First-principles data

When stannite CdAg₂GeSe₄ is calculated with HSEsol, the calculated E_gap is 0.8 eV.